pristine (-111) facet of m-ZrO2, surface Zr atom (bonded to 6 O, and to Cl of the adsorbate; 1.4 Å below the adsorbate-free surface's top heavy atom) beside intact adsorbed SiMe3Cl, 0.75 nm⁻² coverage by r²SCAN on r²SCAN+rVV10 geometries (remark: at best metastable, as a reacted form is lower) => Bader charge of Zr (ground state) 2.63 e, Bader charge of Zr (with the core hole, counting its charge) 2.66 e